DFT results

Q: What does r²SCAN+rVV10 give for K2LaPuSe4 in P2/m, no. 10?
A: The electron mass (along b) is 7.0 m_e, the electron mass (at 5° from a) is 9.4 m_e and the electron mass (at 5° from the normal to the ab plane) is 48 m_e.

Task: estimate the r2SCAN result for Sc3Mg3IrGe2 in P-62m, no. 189.
Answer: volume 19.1 Å³ per atom

Task: estimate the r2SCAN result for CaY3Zn2 in P4/mmm.
Answer: electrons per atom (filled shells, Y 4d) 2.4, band centre from the Fermi level (filled shells, Y 4d) -1.35 eV, electrons per atom (filled shells, Zn 3d) 9.9 and band centre from the Fermi level (filled shells, Zn 3d) -7.16 eV

Q: What does HSE06 give for AlAmTeO6 in P-31c, no. 163?
A: The calculated band gap is 3.28 eV.

Task: estimate the r²SCAN+rVV10 result for C4H14Br4N2Sn in P21/c, no. 14.
Answer: mean Bader charge (N) -1.16 e, mean Bader charge (H) 0.11 e, mean Bader charge (Sn) 1.92 e, mean Bader charge (C) 0.27 e and mean Bader charge (Br) -0.56 e

Q: What does r²SCAN+rVV10 give for C11H7ClFN3O in Cc, no. 9?
A: The mean Bader basin volume (C) is 9.0 Å³, the mean Bader basin volume (H) is 5.6 Å³, the mean Bader basin volume (O) is 18.6 Å³, the mean Bader basin volume (N) is 14.8 Å³, the mean Bader basin volume (Cl) is 28.7 Å³ and the mean Bader basin volume (F) is 17.4 Å³.

Task: estimate the r2SCAN result for AuAs2Te in P2/m, no. 10.
Answer: states at the Fermi level per eV per atom of its element (Au 5d) 0.14, states at the Fermi level per eV per atom of its element (As 4s) 0.029, states at the Fermi level per eV per atom of its element (As 4p) 0.39, states at the Fermi level per eV per atom of its element (Te 5s) 0.038 and states at the Fermi level per eV per atom of its element (Te 5p) 0.43

Task: estimate the r²SCAN+rVV10 result for Ba3InN in P-1.
Answer: electrons per atom (filled shells, Ba 5p) 5.9, band centre from the Fermi level (filled shells, Ba 5p) -13.78 eV, electrons per atom (filled shells, In 5s) 1.5, band centre from the Fermi level (filled shells, In 5s) -4.89 eV, electrons per atom (filled shells, In 5p) 2.8 and band centre from the Fermi level (filled shells, In 5p) -0.80 eV

Q: What does r²SCAN+U give for CaAg2CoF6 in P21/c?
A: The electron density of states mass is 0.34 m_e, the effective density of conduction states at 300 K is 5e+18 per cm³, the distance to the next conduction band of its spin is 1.70 eV, the distance to the conduction bottom of the other spin is 0.06 eV, the hole mass is 48 m_e and the hole density of states mass is 20 m_e.

Task: estimate the r2SCAN result for Rh4Zn2GaSi in P4/mmm, no. 123.
Answer: reflectance (450 nm) 50 %, reflectance (550 nm) 49 %, reflectance (633 nm) 49 % and reflectance (650 nm) 49 %

Task: estimate the r2SCAN result for Hf3NiPdAuAl3 in P-6, no. 174.
Answer: permittivity at 633 nm (ε1) 1.8 and permittivity at 633 nm (ε2) 23

Q: What does r²SCAN+rVV10 give for Mg3HgSe4 in Pmn21?
A: The mean Bader charge (Mg) is 1.65 e, the mean Bader charge (Hg) is 0.45 e and the mean Bader charge (Se) is -1.35 e.

Task: estimate the r²SCAN+rVV10 result for C18H15ClN4O2 in P-1, no. 2.
Answer: nearest neighbours (C–C) 1.37 Å and nearest neighbours (H–Cl) 2.08 Å

Task: estimate the r²SCAN+rVV10 result for the 119Sn Mössbauer spectrum of BaAg2SnSe2S2 in C2, no. 5.
Answer: isomer shift against CaSnO3 or SnO2 (Sn) 1.47 mm/s, quadrupole splitting (Sn) 0.17 mm/s, field gradient Vzz (Sn) -2.00 ×10²¹ V/m² and field gradient's asymmetry (Sn) 0.36

Q: What does HSE06 give for C26H22O10 in P-1, no. 2?
A: The calculated band gap is 3.74 eV.

Q: What does r2SCAN give for SrAg5Zn7 in Imm2, no. 44?
A: The width of hyperbolic range is 0.00 eV and the mean interband ε2 from 800 to 2500 nm is 44.

Q: What does r2SCAN give for the 197Au Mössbauer spectrum of CaLaAuGa in F-43m?
A: The quadrupole splitting (Au) is 0.00 mm/s.

Q: What does r²SCAN+rVV10 give for Ca2SnGeTe4 in P2/m, no. 10?
A: The energy of formation is -0.96 eV per atom.

Q: What does HSE06 give for praseodymium cuprate (Pr2CuO4) in Cmce, no. 64 (remark: 4f levels left out)?
A: The calculated least direct gap is 3.52 eV.

Task: estimate the r2SCAN result for the 193Ir Mössbauer spectrum of BaIr3Si2 in P6/mmm.
Answer: isomer shift against Ir metal (Ir) -0.23 mm/s

Q: What does HSE06 give for BaLaCl4 in C2/c, no. 15?
A: The calculated band gap is 0.00 eV.

Task: estimate the r²SCAN + SOC result for BaTeS3 in Pnma, no. 62.
Answer: valence spin splitting 0.00 meV, valence spin splitting coefficient α 0.00 eV Å, conduction spin splitting 0.00 meV and conduction spin splitting coefficient α 0.00 eV Å

Q: What does r2SCAN give for FePd2Ag in R3m, no. 160?
A: The electrons per atom (filled shells, Fe 3d) is 6.5, the band centre from the Fermi level (filled shells, Fe 3d) is -3.47 eV, the electrons per atom (filled shells, Pd 4d) is 9.4, the band centre from the Fermi level (filled shells, Pd 4d) is -2.97 eV, the electrons per atom (filled shells, Ag 4d) is 9.9 and the band centre from the Fermi level (filled shells, Ag 4d) is -4.75 eV.

Q: What does r²SCAN+rVV10 give for Cs3Au2Br11 in P21/c?
A: The electron mass (at 24° from the normal to the bc plane) is 2.1 m_e, the electron mass (at 2° from [10−1]) is 3.0 m_e and the electron mass (along b) is 3.1 m_e.

Task: estimate the r²SCAN+U result for RbCeMnO4 in Imma, no. 74.
Answer: electron density of states mass 4.3 m_e, effective density of conduction states at 300 K 2.2e+20 per cm³, distance to the next conduction band of its spin 0.06 eV, distance to the conduction bottom of the other spin 0.30 eV, hole mass 2.1 m_e and hole density of states mass 2.5 m_e

Q: What does r2SCAN give for RhCuAl2 in Cmme?
A: The colour CIELAB (L*) is 78, the colour CIELAB (a*) is 0.00, the colour CIELAB (b*) is 4 and the colour CIELAB (C*) is 4.

Q: What does r²SCAN+U give for Ra2LaMoO6 in C2/m, no. 12?
A: The hole mass (at 5° from the normal to the ab plane) is 3.6 m_e, the hole mass (along b) is 5.9 m_e and the hole mass (at 5° from a) is 10 m_e.

Q: What does r²SCAN+rVV10 give for CsRb(O2)Cl in Cm?
A: The mean electron mass is 8.50 electron masses.

Q: What does r2SCAN give for Mg6GaGe2 in Immm, no. 71?
A: The volume is 21.8 Å³ per atom.

Task: estimate the r²SCAN+rVV10 shifted to the HSE06 gap result for Sb2SeS2 in Pnma, no. 62.
Answer: refractive index at long wavelengths 4.27, electronic permittivity 18.2, refractive index at 589 nm 3.61, birefringence at long wavelengths 2.184, birefringence at 589 nm 0.570 and onset of direct absorption at 1 per μm 0.89 eV

Q: What does r²SCAN+rVV10 give for La5MgTe8 in I-4?
A: The states at Fermi level with spin-orbit coupling is 0.49 per eV per atom.

Q: What does r²SCAN+rVV10 give for C20H18CoN6O10 in P-1?
A: The volume is 9.3 Å³ per atom.